Computed values

Cs2MoOF5, (100) film, about 10 Å thick ({110} on the underlying cubic axes), with Br for the outermost F
functional: SOGGA
electron affinity (EA): 4.21 eV

L12 TaCo<sub>3</sub>, As<sub>Ta</sub>, site fraction 1/8
functional: HISS
density of states N(E) averaged over approximately E<sub>F</sub> ± 0.4 eV: 0.341 states/eV per atom

Mg3HfCo8 in P3m1, neutral Mg-on-Co antisite (site 4 of 4), 36-atom cell
functional: AM05
density of states N(E) averaged over approximately E<sub>F</sub> ± 0.4 eV: 1.126 states/eV per atom
spin polarisation in the vicinity of the Fermi level: -38.98 %
net spin magnetic moment per cell: 22.74 μ_B
largest single-site spin moment (m<sub>max</sub>): 1.229 μ_B

Rb<sub>2</sub>TeO<sub>2</sub>F<sub>4</sub>, slab cut parallel to the (110) plane, ~10 Å slab cut parallel to the {10-10} planes of the hexagonal parent structure
functional: DFT-PBEsol
ionisation energy: 5.81 eV